First-principles data

magnesium mercury telluride MgHg2Te3 [Cmc2_1, #36]; r²SCAN+rVV10; c_V(298 K) 0.179 J g⁻¹ K⁻¹
CaCuMg14O16 [Pmmm]; DFT-r2SCAN; c_V(298 K) 0.860 J g⁻¹ K⁻¹
zinc cobalt aluminum oxide ZnCoAl4O8 [F-43m, #216]; r²SCAN+U; c_V(298 K) 0.655 J g⁻¹ K⁻¹
potassium fluorozirconate (K2ZrF6) [C2/c, #15]; DFT-r2SCAN; c_V(298 K) 0.687 J g⁻¹ K⁻¹
Sr3Ni2O5 [Immm]; r²SCAN+U; c_V(298 K) 0.454 J g⁻¹ K⁻¹
cesium sodium manganese fluoride Cs2NaMnF6 [I4/mmm, #139]; r²SCAN+U; c_V(298 K) 0.490 J g⁻¹ K⁻¹
antimony(III) telluride (Sb2Te3) [C2/m, #12]; r²SCAN+rVV10; c_V(298 K) 0.195 J g⁻¹ K⁻¹
C4H6CoO6 [P21/c]; r²SCAN+U+rVV10; c_V(298 K) 0.895 J g⁻¹ K⁻¹
KNaZnO2 [C2/c]; DFT-r2SCAN; c_V(298 K) 0.679 J g⁻¹ K⁻¹
CsCl-type thallium(I) iodide [Pm-3m, #221]; r²SCAN+rVV10; c_V(298 K) 0.150 J g⁻¹ K⁻¹
laurionite (lead hydroxychloride); DFT-r2SCAN; c_V(298 K) 0.301 J g⁻¹ K⁻¹
Cs2AgCl3 [Pnma]; r²SCAN+rVV10; c_V(298 K) 0.304 J g⁻¹ K⁻¹
rubidium diuranate (Rb2U2O7) [P2_1/c, #14]; DFT-r2SCAN; c_V(298 K) 0.300 J g⁻¹ K⁻¹
Hg2ZnS3 [Cmc21]; DFT-r2SCAN; c_V(298 K) 0.247 J g⁻¹ K⁻¹
bismuth magnesium indium oxide BiMg2InO6 [R3, #146]; DFT-r2SCAN; c_V(298 K) 0.410 J g⁻¹ K⁻¹
Na3TaF8 [C2/c]; DFT-r2SCAN; c_V(298 K) 0.626 J g⁻¹ K⁻¹
Al2MnTeO8 [Cmmm, #65]; r²SCAN+U; c_V(298 K) 0.547 J g⁻¹ K⁻¹
La4N2Se2S [C2/m, #12]; DFT-r2SCAN; c_V(298 K) 0.263 J g⁻¹ K⁻¹
MoBiO4F [C2/m, #12]; DFT-r2SCAN; c_V(298 K) 0.357 J g⁻¹ K⁻¹
thallium calcium oxide Tl2CaO2 [R-3m, #166]; r²SCAN+rVV10; c_V(298 K) 0.236 J g⁻¹ K⁻¹
Ca4HoO10B3 [Cm, #8]; DFT-r2SCAN; c_V(298 K) 0.595 J g⁻¹ K⁻¹
kotoite (magnesium orthoborate); DFT-r2SCAN; c_V(298 K) 0.897 J g⁻¹ K⁻¹
arsenic dioxide (AsO2) [P-1, #2]; r²SCAN+rVV10; c_V(298 K) 0.497 J g⁻¹ K⁻¹
barium indium oxide Ba3In2O6 [I4/mmm, #139]; DFT-r2SCAN; c_V(298 K) 0.325 J g⁻¹ K⁻¹